DFT results

one-shot HSE06 on r²SCAN+rVV10 orbitals and geometries gives a vacuum-separated Hf0.5Zr0.5O2 (010) slab containing 6 cation layers and constructed from the monoclinic structure (space group P21/c) (Hf and Zr in alternate planes, 1×2 cell, bare) (remark: this method missed its lab check; the k-mesh can miss a band edge) an ionisation potential from the bulk valence band maximum averaged over the two faces of 8.90 eV.
r²SCAN+rVV10 predicts that a slab model of the orthorhombic Pbcn ZrO2 (110) surface (free-standing, 4 cation layers) (indexed on a 5.0 × 5.6 × 5.2 Å cell, with 2 H2O taken up on each face per 39 Å² cell) (remark: not checked against measurements; the Pbcn crystal isn't quite a minimum; it may have no barrier to the lower form; sensitive to the arrangement of H; only metastable; the k-mesh can miss a band edge) has an ionization energy averaged over both surfaces of 6.64 eV, an electron affinity χ (two-surface average) of 1.94 eV and a computed band gap (counting any surface states) of 4.70 eV.
one-shot HSE06 on r²SCAN+rVV10 orbitals and geometries gives a free-standing slab model of the anatase (I41/amd) TiO2 (001) surface containing 6 cation layers (2×2 cell, with 2 × (O added as a peroxide) on each face per 57 Å² cell) (remark: this method missed its lab check; the k-mesh can miss a band edge) an ionisation potential from the bulk valence band maximum averaged over the two faces of 8.54 eV.
r²SCAN+rVV10 gives a freestanding (100)-oriented rutile SnO2 (P42/mnm) film 6 cation layers thick (at -2% biaxial strain, bare) (remark: the same calculation in HSE06 missed its lab check; the k-mesh can miss a band edge) an ionisation potential from the bulk valence band maximum averaged over the two faces of 8.51 eV.